Calculated properties

Q: What does transition-state theory on r²SCAN+rVV10 give for the reaction Hf-O + H2S → Hf-SH + H-O of one molecule with one Hf-O bond in HfO2 in the amorphous state (local geometry of one bond selected for a low transition state: length 2.12 Å, Hf–O–Hf angles involving it 103° and 141°, 7 O nearest neighbours at the attacked Hf, 3 Hf at the leaving O) (remark: not checked against measurements; a learned potential made the glass; other bonds change too; may be several orders of magnitude too high; the search is unsure in glasses with a metal; the attacked bond doesn't fully break; a higher saddle may lie on the way; no tunnelling or back reaction)?
A: The intrinsic rate constant at 25 °C with the molecule in place at the bond (log10 of the value in s⁻¹) is -1.1 and the log10 of the number of reactions per bond per second at 25 °C when equilibrated with the gas at 1 bar is -16.7.